[HSE06 hybrid DFT] Ti5Pb3 (P63/mcm), +2.4% uniaxial strain along [0001]: mean density of states in a window of roughly ±0.4 eV centred on EF = 0.527 states/eV per atom
[BEEF-vdW] monoclinic Pt3TiTeSe7 (Cm) (remark: doubtful: it relaxed to a cell whose proportions differ from the given one's by over 8%): mean density of states in a window of roughly ±0.4 eV centred on EF = 0.175 states/eV per atom
[HSEsol] monoclinic Ba2Mg4CoPt (Pm): mean density of states in a window of roughly ±0.4 eV centred on EF = 0.473 states/eV per atom, spin polarisation near the Fermi level = -0.71 %, maximum local spin moment = 1.925 Bohr magnetons
[r2SCAN meta-GGA] orthorhombic Ru2TaVO8 (Imm2), +2.4% biaxial strain in the (010) plane: mean density of states in a window of roughly ±0.4 eV centred on EF = 0.430 states/eV per atom, average in-plane normal stress (+ tensile, − compressive) = 11.67 GPa
[BEEF-vdW] tetragonal Fe2Rh5Pd (I4/mmm): mean density of states in a window of roughly ±0.4 eV centred on EF = 1.218 states/eV per atom, maximum local spin moment = 3.047 Bohr magnetons
[r2SCAN meta-GGA] simple cubic Si, started as Pm-3m: mean density of states in a window of roughly ±0.4 eV centred on EF = 0.406 states/eV per atom
[DFT (PBEsol)] MnGa2SbO8 (Cmmm), at 15 GPa: mean density of states in a window of roughly ±0.4 eV centred on EF = 0.216 states/eV per atom, spin polarisation near the Fermi level = 80.08 %, maximum local spin moment = 1.852 Bohr magnetons
[v2-sregTM] monoclinic Cr7Te8 (C2/m): mean density of states in a window of roughly ±0.4 eV centred on EF = 0.515 states/eV per atom, spin polarisation near the Fermi level = 34.12 %, maximum local spin moment = 3.443 Bohr magnetons
[BEEF-vdW] Sc2CrNi9 (P4/mmm), +1.5% uniaxial strain along [001]: mean density of states in a window of roughly ±0.4 eV centred on EF = 1.014 states/eV per atom, spin polarisation near the Fermi level = 33.05 %, maximum local spin moment = 1.748 Bohr magnetons, elastic strain energy = 1.194 meV per atom, tension-positive uniaxial stress = 2.133 GPa
[BLYP] tetragonal Ti2Co5NiAl4 (I4/mmm), +0.5% uniaxial strain along [001]: mean density of states in a window of roughly ±0.4 eV centred on EF = 0.681 states/eV per atom
[r2SCAN meta-GGA] orthorhombic W2CoIr (Pmma), -2.25% biaxial strain in the (010) plane, other dimensions held: mean density of states in a window of roughly ±0.4 eV centred on EF = 0.698 states/eV per atom, elastic strain energy = 36.89 meV per atom, average in-plane normal stress (+ tensile, − compressive) = -19.54 GPa
[revTPSS] trigonal Ge2Sb2Se5 (P3m1): mean density of states in a window of roughly ±0.4 eV centred on EF = 0.332 states/eV per atom
[HSE06 hybrid DFT] monoclinic La4AgZn2Al (C2): mean density of states in a window of roughly ±0.4 eV centred on EF = 0.733 states/eV per atom
[DFT (PBEsol)] trigonal ordered GaP0.5As0.5 (P-3m1): mean density of states in a window of roughly ±0.4 eV centred on EF = 0.386 states/eV per atom
[DFT-LDA] hexagonal Zr3PtNiAgAl3 (P-6): mean density of states in a window of roughly ±0.4 eV centred on EF = 0.615 states/eV per atom
[GFN1-xTB (tight binding)] trigonal NbPt4S4Se6 (P3m1): mean density of states in a window of roughly ±0.4 eV centred on EF = 0.448 states/eV per atom